r2SCAN+rVV10 gives rhombohedral Ac2GeBr [R-3m, rhombohedral] a V/N of 33.9 A^3/atom.